compound	space group	theory	rigidity modulus [GPa]	elastic modulus [GPa]
ZrAuIn	F$\bar{4}$3m	r2SCAN+rVV10	57	149